DFT results

Calculations on tetragonal Mo2Co (I4/mcm, No. 140) with GGA-PBEsol yield a lowest optical phonon at the zone centre (negative if imaginary) of 108.6 cm⁻¹, a resistivity from phonons at 300 K (in the basal plane) of 59.69 μΩ cm, a resistivity from phonons at 300 K (along c) of 46.22 μΩ cm, an electron-phonon coupling constant λ of 0.882 and an electrons' mean free path at 300 K of 1.736 nm.
With SCAN, we obtain for tetragonal VCuAl2 (P4/mmm, No. 123) a density of states within about 0.2 eV of the Fermi level of 0.369 states/eV per atom and a mean Fermi velocity of 4.111 10⁵ m/s.